At the hybrid DFT (HSE06) level, Au₂CaCl₄ (I4/mcm) shows a calculated Eg (direct) of 3.67 eV, a calculated fundamental gap including spin–orbit effects of 3.41 eV, a density ρ of 5.35 g/cc and an E_hull (compound itself excluded from the hull) of 51 meV atom⁻¹.
At the HSE06 with spin-orbit coupling level, MoAsTe₂ (P-3m1) shows a calculated E_gap of 0.98 eV.
According to DFT (r2SCAN), BaBeSi3O8 (P3) has a volume per atom of 13.7 Å³/atom.
At the rev-vdW-DF2 level, GaPb₂I₅ (P3m1) shows a calculated E_gap of 1.10 eV.
According to DFT (r2SCAN), NbGeSb (P4/nmm) (wavelength: 633, thickness: 10) has a CIELAB chroma of 3, an α_sol (flat surface) of 51 %, a T_vis (10 nm film) of 18 % and a spectral width of the hyperbolic region of 0.00 eV.
According to DFT (PBE), Rh₂MgSi₂ (I4/mmm) has a magnetic moment of 0.00 Bohr magnetons per atom.
According to r²SCAN+rVV10, orthorhombic SiSe₂ has an average electron effective mass of 0.69 m₀.
At the DFT (PBEsol) level, Ca3PbN (Pm-3m) shows a resistivity of a square wire of width 8 nm at 300 K of 83.8 uOhm cm.
At the DFT (r2SCAN) level, Cr2SeS (C2) shows an electron effective mass for density of states calculations of 0.83 m₀, a smallest principal value of the conduction-band effective mass tensor of 0.25 m₀, a largest principal value of the conduction-band effective mass tensor of 1.34 m₀, an energy of the next band above the CBM at the same k-point, relative to the CBM of 0.74 eV, a DOS effective mass md* for holes of 2.86 m₀ and a hole effective mass in the lightest direction of 0.88 m₀.
According to r²SCAN+rVV10, Co2Se2ICl (Pmm2) has an α_sol (flat surface) of 60 %, a plasmonic FOM (−Re ε/Im ε) at 1064 nm of 0.00, a R at 1064 nm of 42 %, a daylight transmittance at a film thickness of 10 nm of 38 % and a ΔR between polarizations at 1064 nm of 33 points.
At the DD-RSH-CAM with spin-orbit coupling level, defect chalcopyrite Al₂CdTe₄ (I-4) shows a calculated DD-RSH-CAM minimum direct gap minus fundamental gap of 0.01 eV.
According to DFT (PBEsol), AcBiTe (I4/mmm) (wavelength: 555, thickness: 200) has a b* color value (+ yellow, − blue) of -7, a CIELAB chroma of 9, an α_sol (flat surface) of 52 %, a daylight transmittance at a film thickness of 200 nm of 1 %, a spectral width of the hyperbolic region of 1.05 eV and a ΔR between polarizations at 555 nm of 9 points.
According to hybrid DFT (HSE06), AuCsBr₂Cl (I4/mmm) has a calculated Eg (direct) of 0.80 eV.
At the r²SCAN+rVV10 level, Na₂NO₃Cl (P2/c) shows a magnetic moment of 0.00 Bohr magnetons per atom.
At the r²SCAN, of the electrons alone, at long wavelengths level, TiSrGeO₅ (P2₁/c) shows a refractive index n of 2.052 and an optical birefringence of 0.166.
At the DFT (r2SCAN) level, In₄Y₂O₉ (P-3) shows a ΔHf of -2.48 eV atom⁻¹.
At the HSE06, of the electrons alone, at long wavelengths level, Cs₂CF₆ (Fm-3m) shows an optical birefringence of 0.000 and a refractive index n of 1.420.
At the DFT (r2SCAN) level, AlSrSi₂ (P-3m1) shows a magnetic moment of 0.00 Bohr magnetons per atom.
According to DFT (r2SCAN), Tl2Ba2O3 (I213) has a magnetic moment of 0.00 Bohr magnetons per atom.
According to isotropic Eliashberg theory in PBEsol, NiAs-type CuSn (P63/mmc) has an isotropic Eliashberg Tc of 0.0 K. Experimentally, CuSn (amorphous, metallic glass) has a superconducting temperature of 3 K.
At the DFT (r2SCAN) level, MgBe2P2 (P-3m1) shows a ΔHf of -0.58 eV atom⁻¹.
At the DFT (r2SCAN) level, UNa₄OS₄ (I4/m) shows a volume per atom of 25.1 Å³/atom.
According to DFT (r2SCAN), Zn₃Mg₄ (P6/mmm) has a density ρ of 3.80 g/cc, an E_hull (compound itself excluded from the hull) of 33 meV atom⁻¹, a cohesive energy (E_coh) of 1.68 eV atom⁻¹ and a density of states at the Fermi level of 0.32 per eV per atom.
According to a calculation of effective masses (r²SCAN on HSE06's structure, without spin-orbit coupling), Sn₂ZnSrO₆ (P-31m) has a ⟨mh*⟩ of 5.21 m₀, an electron effective mass for density of states calculations of 0.36 m₀, a smallest principal value of the conduction-band effective mass tensor of 0.33 m₀, a largest principal value of the conduction-band effective mass tensor of 0.46 m₀, an energy of the next band above the CBM at the same k-point, relative to the CBM of 3.85 eV and a DOS effective mass md* for holes of 12.48 m₀.
At the DFT (PBEsol) level, Cd₂Pd₂Mg (I4/mmm) (wavelength: 633, thickness: 10) shows a b* color value (+ yellow, − blue) of 11, a CIELAB chroma of 12, an α_sol (flat surface) of 26 %, a daylight transmittance at a film thickness of 10 nm of 46 %, a spectral width of the hyperbolic region of 0.00 eV and a ΔR between polarizations at 633 nm of 9 points.
According to hybrid DFT (HSE06), GaSbO₄ (Pmn2₁) has a ΔHf of -1.49 eV atom⁻¹.
At the DFT (r2SCAN) level, LaI3 (Cmcm) shows an average electron effective mass of 1.11 m₀.
At the r²SCAN+rVV10 level, Ca₃S₂Br₂ (R-3m) shows a ΔHf of -2.40 eV atom⁻¹.
According to DFT (r2SCAN), PdSb₂ (Pnnm) has a magnetic moment of 0.00 Bohr magnetons per atom.
According to r²SCAN+rVV10, Al₂MgCl₆ (R-3) has a ΔHf of -1.76 eV atom⁻¹.
At the DFT (r2SCAN) level, Cu₈Li₁₅Sb₆ (R-3m) shows a density ρ of 5.06 g/cc, a cohesive energy (E_coh) of 2.81 eV atom⁻¹ and a density of states at the Fermi level of 0.11 per eV per atom.
At the hybrid DFT (HSE06) level, BeHg₂BiF₇ (P-1) shows an electronic contribution to the dielectric constant of 2.90, a frequency of the lowest Γ-point optical mode of 25 cm^-1 and a highest zone-centre vibrational frequency including the LO shift of 859 cm^-1.